DFT results

r2SCAN run on Fe1 La3 Sb6 [C2/m, monoclinic] finished: net moment = 0.00 μB per atom